Computed values

According to HSE06, Ag on In's site in bixbyite In2O3 [Ia-3] (charge -1, spin 1/2, on the In site with 6 O at a mean 2.19 Å, about C2 symmetry, nucleus: In with 6 O at 2.15 to 2.23 Å, 3.34 Å from the atom with the most spin, mean of 2 alike) has an indium-115 quadrupole coupling constant eQV_zz/h of -101 MHz, a quadrupolar asymmetry parameter η$_Q$ of 0.89, a Voronoi spin population of the atom of -0.002 electrons, a site-projected net spin of s character (PAW sphere) of -0.002 electrons and a net p-electron spin within the atom's projector augmented-wave sphere of -0.001 electrons.